Computed values

| Crystal | Symmetry | System | Functional | Remark | Result | experiment |
|---|---|---|---|---|---|---|
| YVO4 (yttrium vanadate) | I41/amd | Ta_{Y} defect, site fraction 1/6 | r2SCAN | - | net spin magnetisation per cell 1.942 μB; largest on-site spin moment 0.577 μB | - |
| Al1 Pd2 Sb1 Zr2 | I-42d | (110) surface plane, 11.0 Å thick layer | mTASK | - | valence band maximum below the vacuum level 3.30 eV | - |
| trigonal elemental selenium | P3121 | - | HSE06 | - | calculated width of the largest electronic gap close to E_F 1.566 eV; calculated energy separation between the highest filled and lowest empty states 1.566 eV | band gap = 1.74 eV (hexagonal, 300 K, direct) |
| Y2GaTe | Cmcm | (001) surface, 10.3 Å film | r2SCAN+SOC | - | vacuum work function 3.03 eV | - |
| NiSi | C2/m | - | r2SCAN | - | a-axis length 7.871 Å; length of lattice vector b 2.968 Å; unit-cell parameter c 5.655 Å; density ρ 6.022 g/cm^3; average nearest-neighbor distance ⟨d_NN⟩ 2.279 Å; lattice angle β of the conventional cell 133.6 deg | NiSi (Pnma): density = 5.92 g/cm³ |
| InAsO4 (indium orthoarsenate) | Cmcm | V_{In} (q = 0) defect, 36 atoms per supercell | r2SCAN | - | mean radial shift ⟨Δr⟩ of the defect's first neighbours (negative if inward) 0.130 Å; largest displacement of a host atom 0.263 Å | - |
| As6 Ga1 In6 Sb1 | Cm | Te_{As} defect (site 2 of 6), site fraction 1/18 | vdW-DF3-opt1 | doubtful | substitution energy 0.03 eV | - |
| Ag2 Br4 Pb1 | C2/m | (110) surface plane, 12.7 Å thick layer | vdW-DF2 | doubtful: it includes the strain energy of another functional's geometry | surface energy 0.29 J m⁻² | - |
| Fe3Ir | P4/mmm | Pt substituting for Ir, 1 in 8 | r2SCAN | - | density of states within about 0.4 eV of the Fermi energy 0.448 states/eV per atom; spin polarisation in the vicinity of the Fermi level -36.77 %; net spin magnetisation per cell 76.67 μB; largest on-site spin moment 3.113 μB | - |
| Ag1 Rb2 Se4 V1 | Fddd | (100) surface plane, 5.9 Å thick layer | r2SCAN+rVV10 | - | valence band maximum below the vacuum level 3.96 eV | - |
| As4 Hf1 Pd4 Zr2 | P1 | As_{Zr} (q = 0) defect (15-fold site), 33-atom simulation cell, with respect to the elemental phases | r2SCAN | - | E_form 3.59 eV | - |
| Cr1 Li1 Na1 Se4 Ti1 | P2/m | - | r2SCAN | - | total magnetic moment per atom 0.50 Bohr magnetons per atom | - |